Calculated properties

| Formula | Space group | Method | Result |
|---|---|---|---|
| AcPt2Pb | Pmma | r²SCAN | Ac 6d electron count per atom (filled states) 2.1; mean energy of the filled actinium 6d states measured from the Fermi level -3.33 eV; Ac 5f electron count per atom (filled states) 0.5; mean energy of the filled actinium 5f states measured from the Fermi level -3.03 eV; Pt 5d electron count per atom (filled states) 8.9; mean energy of the filled platinum 5d states measured from the Fermi level -3.23 eV |
| C11H9N5O6 | P-1 | r2SCAN+rVV10 | N 2p electron count per atom (filled states) 2.9; nitrogen 2p band centre (filled states only, valence band top at zero) -5.95 eV |
| Ba2RhIn | Amm2 | r²SCAN | Ba 5p electron count per atom (filled states) 6.0; mean energy of the filled barium 5p states measured from the Fermi level -14.14 eV; Rh 4d electron count per atom (filled states) 8.8; mean energy of the filled rhodium 4d states measured from the Fermi level -1.65 eV; In 5s electron count per atom (filled states) 1.6; mean energy of the filled indium 5s states measured from the Fermi level -5.51 eV |
| Ni6SbAs | P4/mmm | r²SCAN | Ni 3d electron count per atom (filled states) 8.9; mean energy of the filled nickel 3d states measured from the Fermi level -2.08 eV; Sb 5s electron count per atom (filled states) 1.6; mean energy of the filled antimony 5s states measured from the Fermi level -11.14 eV; Sb 5p electron count per atom (filled states) 3.5; mean energy of the filled antimony 5p states measured from the Fermi level -5.55 eV |
| Ca2AgZn3 | Fmmm | r²SCAN | Ag 4d electron count per atom (filled states) 9.9; mean energy of the filled silver 4d states measured from the Fermi level -5.10 eV; Zn 3d electron count per atom (filled states) 10; mean energy of the filled zinc 3d states measured from the Fermi level -7.38 eV |
| In2Ga3Bi2 | C2/m | r2SCAN+rVV10 | In 5s electron count per atom (filled states) 1.3; mean energy of the filled indium 5s states measured from the Fermi level -4.62 eV; In 5p electron count per atom (filled states) 1.7; Ga 4s electron count per atom (filled states) 1.2; mean energy of the filled gallium 4s states measured from the Fermi level -5.76 eV; Ga 4p electron count per atom (filled states) 1.9 |
| KUTaS6 | P312 | r2SCAN+rVV10 | S 3p electron count per atom (filled states) 4.4; sulfur 3p band centre (filled states only, valence band top at zero) -1.93 eV |
| Sc8C3As2 | C2/m | r²SCAN | As 4p electron count per atom (filled states) 4.2; mean energy of the filled arsenic 4p states measured from the Fermi level -3.21 eV |